{"compound": "zinc monoselenide", "space_group": "F4̄3m, no. 216", "system": "(111) intrinsic stacking fault, ε_xx = ε_yy = +2%, with x and y in the plane", "method": "r²SCAN", "remark": "not checked against measurements", "fault energy per unit area [mJ/m²]": 23.8}
{"compound": "gallium mononitride", "space_group": "P6₃mc, no. 186", "system": "(101̄0) IDB*, ε_⊥ = +3% (tension positive), energies as enthalpies at the resulting constant normal stress", "method": "PBEsol on r2SCAN geometries", "remark": "not checked against measurements", "fault energy per unit area [mJ/m²]": 268}
{"compound": "molybdenum", "space_group": "Im3̄m, no. 229", "system": "CTB on (112), ε_xx = ε_yy = +2%, with x and y in the plane", "method": "PBEsol on r2SCAN geometries", "remark": "not checked against measurements", "fault energy per unit area [mJ/m²]": 613}
{"compound": "aluminium arsenide", "space_group": "F4̄3m, no. 216", "system": "CTB on (111), rotation twin, 2% biaxial tensile strain in the plane", "method": "PBEsol on r2SCAN geometries", "remark": "not checked against measurements", "fault energy per unit area [mJ/m²]": 12.1}
{"compound": "elemental lead", "space_group": "Fm3̄m, no. 225", "system": "(111) ESF", "method": "PBEsol on r2SCAN geometries", "remark": "not checked against measurements", "fault energy per unit area [mJ/m²]": 54.4}
{"compound": "cadmium monosulfide", "space_group": "P6₃mc, no. 186", "system": "(101̄0) IDB*, 3% compressive strain normal to the plane, including the work done against the constant normal stress", "method": "LDA on r2SCAN geometries", "remark": "not checked against measurements", "fault energy per unit area [mJ/m²]": 150}
{"compound": "InAs", "space_group": "F-43m", "system": "coherent twin boundary on (111), a rotation twin, with 2×10²⁰ free electrons per cm³", "method": "PBEsol on r2SCAN geometries", "remark": "not checked against measurements", "fault energy per unit area [mJ/m²]": 16.9}
{"compound": "carborundum", "space_group": "F4̄3m, no. 216", "system": "(110) antiphase domain boundary with a lateral shift, laterally displaced from the ideal structure", "method": "LDA on r2SCAN geometries", "remark": "not checked against measurements", "fault energy per unit area [mJ/m²]": 1712}